Computed values

Compound	Space group	System	Method	Theoretical lowest direct band-gap energy E_dir [eV]
AlGaPAs	No. 25	+2.25% biaxial strain in the (100) plane	GW (G0W0 from r²SCAN)	2.175
Pb3ZnS2Te2	P3m1	-	GW (G0W0 from HSE06)	1.882
Hg2Cd3Te5	No. 44	-	DFT-HSE06	0.791
C8H6Se2	P21/c	-	rVV10	2.323